Calculated properties

## pseudomorphic Ir overlayer on Cu(110)
r²SCAN+rVV10 results
remark: this method missed its lab check on wetting
energy per atom to add monolayer 1 from the unstrained bulk metal (negative if it wets): 1.09 eV
energy per atom to add monolayer 2 from the unstrained bulk metal: 0.11 eV
energy per atom to add monolayer 3 from the unstrained bulk metal: 0.54 eV
change in surface energy from the first monolayer, against the bulk metal: 1.95 J/m²
binding energy per atom of the first monolayer against free atoms (positive if bound): 6.49 eV
energy per atom to bury the first monolayer under the substrate's top layer: -0.65 eV